- Ca2IrO6Ru [P21/c]: r2SCAN calculated band gap 0.00 eV
- akimotoite (magnesium metasilicate): HSE06 calculated band gap 8.14 eV [lab value: MgSiO3 (enstatite, Pbca): band gap 8.8 eV (300 K, normal-incidence specular reflectance)]
- Hf2N2Ni [I4/mmm]: r2SCAN calculated band gap 0.00 eV
- SbTeBr [Pnma]: HSE06 calculated band gap 1.48 eV
- F5InSr [C2/c]: DD-r2SCANH with spin-orbit coupling calculated band gap 9.92 eV
- Co3Ni2 [R-3m]: r2SCAN calculated band gap 0.00 eV
- magnesium iron hydride (Mg2FeH6) [Fm-3m]: HSE06 calculated band gap 4.26 eV
- InAl(BO3)2 [R-3]: HSE06 calculated band gap 6.00 eV
- platinum diphosphide (PtP2) [C2/c]: HSE06 calculated band gap 0.65 eV
- CdCu2SSe3Sn [Cm]: HSE06 calculated band gap 0.74 eV
- AlIn2Pt5 [Pbam]: r2SCAN calculated band gap 0.00 eV
- KEr2CuSe4 [Cmcm]: HSE06 (remark: 4f levels left out) calculated band gap 1.75 eV
- Ga4GeO7 [Pmn21]: GW (G0W0@HSE06) calculated band gap 5.64 eV
- Co4Ge6Mn2Y [Cmmm]: r2SCAN calculated band gap 0.00 eV
- Li2Ba2CeO5 [C2/m]: HSE06 calculated band gap 4.22 eV
- scheelite-type lithium scandium tetrafluoride: HSE06 calculated band gap 8.84 eV